Calculated properties

rhombohedral Sb4MnSe8 (R-3m, No. 166), on the lattice of Ti4MnSe8 by HSE06 hybrid DFT -> calculated band gap 0.00 eV
trigonal CrVZrN3 (P3m1, No. 156) by DFT-LDA -> D(E) averaged from about 0.2 eV below to about 0.2 eV above E_F 0.552 states/eV per atom, spin polarization ratio near the Fermi energy 2.76 %, G_VRH 162.2 GPa, Young's modulus E in the Hill approximation 412.3 GPa, second-order elastic constant C11 519.0 GPa, second-order elastic constant C12 186.1 GPa
monoclinic ZrWS3Se (Pm, No. 6), +3% uniaxial strain along [001] by r2SCAN+rVV10 -> volume 21.0 Å³/atom
trigonal PoBiBr (P3m1, No. 156), +1% uniaxial strain along [11-20] by r2SCAN+rVV10 -> volume 35.9 Å³/atom
cubic ZrMn2 (Fd-3m, No. 227) by WC -> D(E) averaged from about 0.2 eV below to about 0.2 eV above E_F 1.112 states/eV per atom, spin polarization ratio near the Fermi energy 47.49 %, highest spin moment of any atom 0.980 μ_B
trigonal Pb2In2S3Po2 (P-3m1, No. 164), +2.4% biaxial strain in the (0001) plane by HSE06 hybrid DFT -> calculated direct band gap 0.425 eV
rhombohedral Ga3Al5PAs7 (R3m, No. 160), at 1.5 GPa by r2SCAN meta-GGA -> calculated direct band gap 1.691 eV
HfTiZn4Al6 (I-42m) by DFT (PBEsol) (remark: without LO-TO splitting) -> maximum zone-center phonon frequency (no LO-TO splitting) 354 cm⁻¹